Within revTPSS, B2 RuAl (Pm-3m) (-2.4% equibiaxial strain in (001)) is found to have a density of states within about 0.2 eV of the Fermi energy of 0.742 states/eV per atom, a mean Fermi velocity ⟨v_F⟩ of 5.777 10⁵ m/s, a ΔE vs. the undeformed cell of 18.39 meV/atom and a mean biaxial stress (tension positive) of -9.413 GPa.